DFT results

Formula	Symmetry	Method	Result
Rb2NpF6	Cmcm	r²SCAN	Wulff shape flatness 1.14; particle elongation (Gibbs–Wulff construction) 1.01; particle sphericity from the Wulff construction 0.93
SnTi2CaO6	Amm2	r²SCAN	Wulff shape flatness 1.02; average surface energy γ_avg of the Wulff particle 1.04 J/m2